First-principles data

Task: estimate the PBE0-D3(BJ) result for the gas-phase reaction Al(iPr-amd)(CH3)2 → Al(CH3)2 + iPr-amd (iPr-amd: N,N'-diisopropylacetamidinate) (remark: not checked against measurements).
Answer: enthalpy of reaction at 298 K 491.5 kJ/mol and reaction entropy at 298 K and 1 bar 199 J/(mol K)

Task: estimate the r²SCAN+rVV10 on rescaled PBEsol geometries result for the A step (close-packed, with a square microfacet) on the (111) surface of CoSi$_2$ (fluorite-type, no reconstruction, one-trilayer-high step from the (113) vicinal surface, 5.4 Å wide terraces with full Si-Co-Si termination, edge termination ranked third in stability by PBEsol at the midpoint of the chemical potential range, minimum coordination number 4 (on Co), Si-deficient by 1 atom per period with respect to the crystal and its terraces) (remark: this method missed its lab check).
Answer: step energy per repeat unit at the midpoint of the pure-element chemical potential limits 1602 meV, ledge energy per unit length at the centre of the chemical potential window set by the pure elements 426.9 meV/Å, step formation energy per period in the Co-rich limit (μ_Co of pure Co) 1278 meV and step formation energy per period in the Si-rich limit (μ_Si of pure Si) 1926 meV

Task: estimate the ωB97M-V//ωB97X-D3(BJ) result for gaseous GeF4(PMe3) (name: tetrafluoro(trimethylphosphine)germanium).
Answer: P 3p character of the vertically ionized orbital 40 %, F 2p character of the vertically ionized orbital 29 %, C 2p character of the vertically ionized orbital 9 %, H 1s character of the vertically ionized orbital 8 %, P 3s character of the vertically ionized orbital 5 % and RMS radius of the orbital vacated by vertical ionization 1.9 Å

Q: What does LAK + Boltzmann transport with a constant relaxation time give for rhombohedral Be$_3$Ta (space group R$\bar{3}$m) (cell and coordinates from the r²SCAN meta-GGA) (remark: the same calculation in r2SCAN missed its lab check on Hall coefficients for a constant mean free path; the mean Hall coefficient's sign depends on the scattering that is assumed)?
A: The normal Hall coefficient at 295 K (low field along a, negative for n-type conduction) is 3.88 ×10⁻¹⁰ m³/C, the ordinary part of the weak-field Hall coefficient at 295 K for H//c (R$_H$ < 0 if electron-like) is -1.19 ×10⁻¹⁰ m³/C and the orientationally averaged weak-field ordinary Hall coefficient at 295 K is 2.19 ×10⁻¹⁰ m³/C.

Q: What does r²SCAN+rVV10 give for HfBr$_4$ on 4H-polytype SiC(0001) whose top Si atoms each carry one OH (coverage 1.02 × 10¹⁴ cm⁻², molecular state) (remark: an idealized termination)?
A: The closest bonding distance of adsorbate Hf to surface O is 2.27 Å, the min. d(H···Br), H-bond with surface O-H as the donor is 2.15 Å and the largest change in bromine-hafnium bond length on adsorption is 0.213 Å.

Task: estimate the RPBE//rev-vdW-DF2 result for the reaction Ru(chd)(CO)3* → Ru(chd)(CO)2* + CO* on Ru(0001) precovered with 7.5 NH per nm² (1.59 nm² cell, chd: 1,3-cyclohexadiene) (remark: the reactant is unbound in this method, so this means little; the top lies below the separated reactants or products).
Answer: activation energy (E$_a$) relative to the adsorbed reactant state -0.03 eV

Q: What does r²SCAN on r²SCAN+rVV10 geometries give for a surface O atom (bonded to 2 Al, and to Si of the adsorbate; accepting an H bond from O; 0.1 Å above the adsorbate-free surface's top heavy atom) beside the adsorbed product of the step O-H* + Si(OEt)4 → O-Si(OEt)3* + EtOH on hydroxylated α-Al$_2$O$_3$(0001) (15.3 bridging OH/nm²) (adsorption density 0.73 nm⁻²) (remark: the product may have lower forms)?
A: The initial-state Bader charge of O (no core hole) is -1.63 e and the Bader atomic charge q(O) in the core-hole final state, hole charge counted is -0.93 e.

Task: estimate the HSE06 result for V_O–N complex near the a-Al$_2$O$_3$/a-InGaZn$_4$O$_7$ interface (6.4 Å into the a-InGaZn$_4$O$_7$ from interface 1) (remark: one site in one model; includes a wider rearrangement of the stack; not checked against measurements).
Answer: N binding energy at fixed charge state q = +1 (free-atom reference, positive = bound) 3.56 eV

Q: What does rev-vdW-DF2 give for the reaction Mo((CH3)3CN)(NH2)* → Mo((CH3)3CN)(NH)* + H* on Mo/N-terminated β-Mo2N(001) (remark: this method missed its lab check; the program warned about an electronic state)?
A: The activation energy (E$_a$) relative to the adsorbed reactant state is 1.14 eV.

Q: What does transition-state theory on rev-vdW-DF2//r²SCAN+rVV10 give for the reaction O-H* + MoF6 → O-MoF5* + HF at a full inhibitor layer of bis(dimethylamino)dimethylsilane (bound by SiMe2(NMe2)2 + H* → SiC4H12N* + C2H7N; 2.1 per nm²), less one molecule per cell, on amorphous SiO$_2$ with 4.1 OH/nm² (10 Pa gas pressure, 1.45 nm² cell) (remark: not checked against measurements; its electronic state is in doubt; one patch of a glass that a learned potential made; the reference layer relaxed to a lower form; the slab has a lower form; with estimated vibrations)?
A: The Arrhenius activation energy E$_a$ with the adsorbed state as initial state, T = 400 °C is 1.04 eV and the log10 of the rate constant from the adsorbed state in s⁻¹ at 400 °C is 4.3.

Task: estimate the r2SCAN result for a Ga atom (neighbours O at 1.87, 1.88 and 1.89 Å; nearest metal Zn at 2.69 Å; 1.77 Å from the defect) with the most spin in its sphere at an O vacancy (charge +1; the missing O was bonded to 2 Ga and 2 Zn; nearest metals Zn at 1.4 Å, Ga at 1.8 Å, Zn at 2.3 Å, Ga at 2.3 Å and Ga at 3.4 Å) in non-crystalline In–Ga–Zn oxide with [In]:[Ga]:[Zn] = 1:3:2 (remark: not checked against measurements; a learned potential made the glass; this method's Ga and In couplings were 30 to 70% too small in two measured radicals; the isotropic part lacks core polarization; this form is never the stable one in HSE06).
Answer: isotropic ⁶⁹Ga hyperfine interaction A$_{iso}$ 2249 MHz, smallest-magnitude ⁶⁹Ga A-tensor principal value 2177 MHz, principal ⁶⁹Ga hyperfine coupling constant of intermediate magnitude 2182 MHz and largest-magnitude principal component of the gallium-69 hyperfine interaction 2389 MHz

Task: estimate the detailed balance with unit sticking on optB88-vdW//rev-vdW-DF2 result for IrCl3* on Si-terminated IrSi(011) (setting with b < a < c) (remark: the same calculation in rev-vdW-DF2 missed its lab check on binding energies; a bond is so stretched that an adsorbate may be little more than its pieces; some starts fell apart, so it may be short-lived).
Answer: base-10 logarithm of the desorption rate constant in s⁻¹ at 200 °C -31.3, base-10 logarithm of the desorption rate constant in s⁻¹ at 300 °C -22.7 and base-10 logarithm of the desorption rate constant in s⁻¹ at 400 °C -16.7

Q: What does rev-vdW-DF2 give for Br in place of one Si atom 2.5 Å below the Si-terminated tetragonal MoSi2(112) surface?
A: The perpendicular height of bromine measured from the outermost atoms of the clean surface is -2.38 Å, the off-site relaxation distance of bromine is 0.10 Å, the Br–Mo nearest-neighbour distance is 2.57 Å, the Br–Si nearest-neighbour distance is 2.73 Å, the Br Bader charge is -0.51 e and the maximum host-atom displacement is 0.46 Å.

Task: estimate the r2SCAN result for the 12 O atoms (those within 4 Å of the defect) at an O vacancy (charge 0; the missing O was bonded to 3 In; nearest metals In at 1.8 Å, In at 2.0 Å, In at 2.0 Å, Ga at 3.2 Å and In at 3.6 Å) in amorphous indium gallium oxide with an atomic In:Ga ratio of 1:1 (remark: not checked against measurements; a learned potential made the glass).
Answer: average defect-induced change in the initial-state O 1s binding energy of the same atoms 0.09 eV

Task: estimate the PBE0-D3(BJ)/SMD//B3LYP-D4 result for the aqueous oxidation of the Si-Si bond of SiH(OH)-Si on an edge of a ten-atom cage cut from silicon and capped with H, as on a (100) face (a cluster model of silicon) by HO2⁻ (3 further explicit waters, etchant at 1 mol/L, multistep oxidation) (remark: this method missed its lab check).
Answer: free energy of the pre-reaction complex with respect to the isolated reactants at 25 °C -20.5 kJ/mol, G$_{rel}$ of the 1st TS (forming Si–O bond, 25 °C, zero at separated reactants) 24.4 kJ/mol, free energy ΔG of the reaction intermediate referenced to infinitely separated reactants (adduct, 25 °C) 5.4 kJ/mol, G(TS2) − G(separated reactants) for Si–O bond making, Si–Si and O–O bond breaking and H transfer at 25 °C 4.7 kJ/mol and relative free energy of the product complex (PC) at 25 °C, with the sum of the isolated reactants set to zero -490.1 kJ/mol

Q: What does HSE06 give for a Si dangling bond (backed by two Ge and one O) with added Br near the interface of HfO2/SiO2 on Si0.75Ge0.25(001) strained to Si (d = 0.4 Å from interface 4 into Si$_{0.75}$Ge$_{0.25}$, lower Si$_{0.75}$Ge$_{0.25}$(001)/SiO$_2$ interface) (remark: one site in one model; the site was built around H, so may be tight; a lower structure may be missing; not checked against measurements)?
A: The passivation reaction energy E$_r$ (products minus reactants) using Br$_2$ molecules as the reference, with the Fermi level halfway between the Si$_{0.75}$Ge$_{0.25}$ band edges is -2.53 eV and the passivation reaction energy (negative if exothermic) from HBr, releasing 1/2 H2 (Fermi level at mid-gap of Si0.75Ge0.25) is -1.99 eV.

Q: What does optB86b-vdW give for a bilayer of α-In2Se3-type In2S3 (fourfold side up) on α-In2Se3-type In2S3 (fourfold side down) in AbBcA BcAaB stacking (stacking notation starts at the bottom, capitals mark anions) (remark: not checked against measurements)?
A: The interlayer C-mode frequency (rigid-layer approximation) is 16.4 cm⁻¹ and the rigid-layer compressional mode frequency is 24.6 cm⁻¹.

Q: What does r2SCAN give for one impact of a neutral 14.3 eV Xe atom on clean Pt(111) (incidence angle 45° from the surface normal, impact parameters 1.40 and 1.12 Å to two top-layer Pt atoms, slab at 0 K, at peak force on the projectile) (remark: not checked against measurements; one trajectory, not a mean)?
A: The potential energy V (zero for the slab at rest with the projectile far away) is 5.40 eV.

Task: estimate the HISS result for a gallium dangling bond back-bonded to three nitrogen atoms near the interface of Al$_2$O$_3$ with the (0001) surface of Al$_{0.25}$Ga$_{0.75}$N (0.9 Å into the Al0.25Ga0.75N from interface 1, the Ga face, (0001), of Al0.25Ga0.75N against Al2O3, total charge 0, reaction: Ga• + HF → Ga-F + H) (remark: one path at one site in one model; the released atom ends up bonded, not free; the reactants have a lower arrangement; not checked against measurements).
Answer: forward reaction barrier 0.87 eV and ΔE$_{rxn}$ 0.17 eV

Q: What does PBEsol on HSE06 geometries give for Sn$_{\mathrm{Ga}}$–N$_{\mathrm{O}}$ in monoclinic ZnGaInO$_4$ (space group P2/m) (Ga and Zn ordered in rows, charge +1, spin 1/2, on the O site with 2 Ga and 2 Zn at a mean 2.03 Å, about C1 symmetry, nucleus: O with 1 Zn at 1.99 Å and 3 In at 2.16 to 2.17 Å, 2.89 Å from the atom with the most spin)?
A: The ¹⁷O isotropic hyperfine coupling constant is -8.28 MHz, the anisotropic ¹⁷O hyperfine coupling constant b (A∥ = a + 2b) is -8.34 MHz, the ¹⁷O quadrupole coupling constant is 0.18 MHz and the net unpaired spin inside the atomic Voronoi polyhedron is 0.050 electrons.

Task: estimate the PBE0-D3(BJ) result for the gas-phase reaction Mg(OAc)2 → Mg(OAc) + OAc (remark: not checked against measurements).
Answer: bond dissociation enthalpy at 298 K 512.4 kJ/mol and reaction entropy at 298 K and 1 bar 202 J/(mol K)

Task: estimate the r²SCAN+rVV10 result for the reaction Si-C + HF → Si-F + H-C of one molecule with one Si-C bond in hydrogenated amorphous silicon carbonitride (SiCN:H) with 21% H (modelled as Si46N32C26H28) (at one 1.96 Å bond picked for a low transition state, with the attacked Si bonded to 1 N and 3 C, and the leaving C to 4 Si at angles of 85°, 110° and 132° to the bond, with the molecule beside it, before it reacts) (remark: the glass is a bond-switching model).
Answer: q$_{Bader}$(attacked Si) 2.73 e, partial charge (Bader) on the leaving C -2.64 e, partial charge (Bader) on the molecule's F -0.81 e and Bader charge on the transferred H atom 0.71 e

Q: What does DD-PBE0 give for O-site vacancy in amorphous quaternary In–Ga–Zn–O, In:Ga:Zn = 3:2:1 (realization no. 1 of the 174-atom cell, electron chemical potential at the CBM, atomic reference ½O$_2$) (remark: a learned potential made the glass; not checked against measurements)?
A: The min. E$_f$ over sites (charge state +2) is 2.78 eV and the min. E$_f$ over sites (charge state 0) is 2.37 eV.

Q: What does r²SCAN+rVV10//rev-vdW-DF2 give for BC adsorbed on the Si-terminated Mo$_3$Si(110) surface (remark: the same calculation in rev-vdW-DF2 missed its lab check)?
A: The formation energy referenced to gas-phase BH$_3$, CH$_4$ and H$_2$ is 0.89 eV.

Task: estimate the RPBE result for tin at the Σ3 (110) twist boundary in body-centered cubic molybdenum (one solute per 0.84 nm² of boundary area) (remark: only its sign in r2SCAN was checked against measurements).
Answer: solute-induced change in the work of separation per solute atom in the Rice-Wang model, lowest-energy site on either fracture surface (negative = embrittling) -2.16 eV

Q: What does HSE06-D3(BJ)//r²SCAN+rVV10 give for the reaction Hf(NMe2)4 → Hf(NMe2)3* + NMe2* (dissociative adsorption) on uncovered MgO(100) surface (A = 1.41 nm² per surface cell) (remark: not checked against measurements)?
A: The E$_{ads}$ before reaction (negative = bound) is -2.35 eV.

Task: estimate the rev-vdW-DF2//r²SCAN+rVV10 result for the reaction NH2(surface) + HBr(g) → Br(surface) + NH3(g) on β-Si$_3$N$_4$(0001) with 6.0 NH$_2$ and 6.0 NH per nm², in which Br has replaced 4.0 NH$_2$ per nm² (surface area of 1.50 nm² per cell) (remark: not checked against measurements).
Answer: integral reaction energy at this coverage, averaged from zero coverage -0.34 eV and ΔE$_r$ averaged over the coverage interval starting at 2.0 nm⁻² and ending at this coverage -0.27 eV

Task: estimate the HSE06 result for the point defect Mg$_{\mathrm{Al}}$ in monoclinic Al$_7$BN$_8$ (space group Cm) (chemically ordered alloy, 4b position with a first shell of 4 N at a mean radius of 1.90 Å, each μ fixed at its elemental-phase value) (remark: not checked against measurements).
Answer: defect formation energy at the valence band maximum (q = +2) 1.03 eV and defect formation energy at the valence band maximum (q = +1) 2.10 eV

Q: What does PBE0-D3(BJ)//ωB97X-D3(BJ) give for the gas-phase dissociative electron attachment e⁻ + iPrOH → CH3CH(CH2)OH + H⁻ (parent molecule: isopropanol) (remark: not checked against measurements)?
A: The 0 K thermochemical threshold energy is 3.60 eV.

Q: What does r2SCAN give for SiGe (F-43m) with a substitutional antimony concentration of 1.5×10²¹ cm⁻³ (6.25% of the germanium sublattice) (ordered alloy supercell, periodic charge-neutral doping, pristine r2SCAN lattice constants, SOC not included) (remark: the same calculation in HSE06 missed its lab check; the sampled k-points may miss some valleys)?
A: The E$_F$ − E$_V$ is 1.110 eV, the optical effective mass of the conduction electrons is 0.392 m₀ and the ħω_p is 2.27 eV.

Q: What does DD-RSH-CAM give for the point defect Ce$_{\mathrm{Al}}$ in α-AlF$_3$ (space group R$\bar{3}$c) (remark: this charge state isn't settled)?
A: The nearest-neighbour Ce–F distance, charge state +1 is 2.09 Å, the magnitude of the Ce displacement from its lattice site for defect charge +1 is 0.00 Å, the nearest-neighbour Ce–F distance, charge state 0 is 2.20 Å, the magnitude of the Ce displacement from its lattice site for defect charge 0 is 0.00 Å, the nearest-neighbour Ce–F distance, charge state -1 is 2.24 Å and the magnitude of the Ce displacement from its lattice site for defect charge -1 is 0.33 Å.

Task: estimate the RPBE-D3//r²SCAN+rVV10 result for EtOH adsorbed on bare GaN(10-10) (coverage 1.01 per nm², reacted: split into C2H5O (on Ga) and H (on N), 1 O-H bond opened) (remark: not checked against measurements; other products may be lower).
Answer: reactive adsorption energy from the gas (negative if exothermic) -2.19 eV